DFT results

## wurtzite Al0.75Sc0.25N with Y on 16.7% of the cation sites, (0001) film at -1% biaxial strain, one quasi-random Al28Sc12Y8N48 cell
GGA-PBEsol results
remark: the same calculation in r2SCAN+rVV10 missed its lab check
ε_∞,⊥: 5.71
high-frequency relative permittivity ε_∞ along c: 5.94

## Si(001)-(2×1) with H on the surrounding sites and one subsurface Ga atom right under the reaction site, reaction Ge2H6(g) → GeH3* + GeH3* (dissociative adsorption) at the two atoms of one dimer (bare Si and bare Si), 2.36 nm² cell
rev-vdW-DF2//r2SCAN+rVV10 results
remark: not checked against measurements; other bonds change too; the product isn't quite the equation's
energy change on going from the separated reactants to the product: -0.82 eV